Ta3Ni4Si4 [Immm] by r2SCAN -> elastic constant C44 94.2 GPa, elastic constant C55 105 GPa, elastic constant C66 150 GPa
HfNiAl₄ [Cmcm, no. 63] by r2SCAN -> avg. Im ε_inter for λ from 800 to 2500 nm 44
SrYCr2O8 [F222] by HSE06 -> computed direct band gap 1.73 eV
NdPmBr₃ [C2/m, no. 12] by r2SCAN+rVV10 (remark: 4f levels left out) -> E_hull 0.0 meV/atom, theoretical density 5.55 g/cm³
BaCeCuS3 [Cmcm] by r2SCAN+rVV10 shifted to the HSE06 gap -> refractive index n_a at 589 nm 2.38, n (E ∥ b, λ = 589 nm) 2.28, n (E ∥ c, λ = 589 nm) 2.39
Pd₂ScF₈ [C2/m, no. 12] by r2SCAN (remark: metallic, and in good metals electrons carry most of the heat) -> B/G 2.23, speed of sound (longitudinal) 4.11 km s⁻¹, transverse sound velocity 2.18 km s⁻¹, average acoustic velocity 2.43 km s⁻¹, θ_Debye 305 K, amorphous limit of the lattice thermal conductivity 0.83 W m-1 K-1
Ni2S3 [R-3c] by r2SCAN -> total magnetic moment per atom 0.00 Bohr magnetons per atom
Ba2CrMoO6 [I4/mmm] by r2SCAN+U -> bulk modulus 169 GPa